Computed values

[PW91] Mg2GaAl3O8 (C2/m), In substituting for Mg, 1 in 4 (remark: doubtful: it includes the strain energy of another functional's geometry): substitution energy = 5.9 eV
[DFT-PBE] C (R-3m), Sb substituting for C, under +0.5% of biaxial strain in the (111) plane, 1 in 32 (remark: doubtful: it includes the strain energy of another functional's geometry): substitution energy = 15.6 eV
[MACE-MPA-0 (machine-learned potential)] Pt2Se6Zr (P-3m1), P incorporated on the Se sublattice (P(Se)) (site 2 of 3), substitution level 1/24 (remark: doubtful: it includes the strain energy of another functional's geometry): substitution energy = 0.6 eV
[MACE-MPA-0 (machine-learned potential)] 6H-SiC (P63mc), N substituting for C (site 2 of 3), 1 in 24: substitution energy = -0.9 eV